{"compound": "ε-dititanium nitride", "system": "neutral Ti-site vacancy, 24-atom cell", "method": "GGA-PBEsol", "density of states within about 0.4 eV of the Fermi energy [states/eV per atom]": 0.612}